DFT results

According to PBEsol ΔSCF on HSE06 geometries, a Si atom (bonded to 4 O at 1.60 to 1.63 Å; bonded to the added O; 3.1 Å into the amorphous SiO2 from the interface) at a Si dangling bond (backed by three O) with added OH (charge 0; 2.6 Å into the amorphous SiO2 from the interface) in a stack of SiO2/Si(001) interface (remark: atoms' shifts narrowly missed their lab check; one small model of the interface; the frozen core made Si's shifts 12% too large in test molecules) has a Si 2p BE shift vs. the same atom without the defect of 0.48 eV, an initial-state contribution to the Si 2p core-level shift relative to the same atom without the defect of 0.41 eV and a final-state (screening) contribution to the Si 2p binding energy shift relative to the same atom in the defect-free structure of 0.07 eV. At the HSE06 ΔSCF level, a Si atom (bonded to 1 H at 1.64 Å, 3 Si at 2.33 to 2.34 Å and 1 Ge at 2.56 Å; bonded to the added H; 0.4 Å into the Si0.5Ge0.5 from the interface) at interstitial H (charge -1; 0.5 Å into the Si from the interface) in a stack of coherent Si0.5Ge0.5/Si(001) heterostructure with Si0.5Ge0.5 strained to the substrate (remark: atoms' shifts narrowly missed their lab check; one small model of the interface; the frozen core made Si's shifts 12% too large in test molecules) shows a Si 2p BE shift vs. the same atom without the defect of -0.44 eV.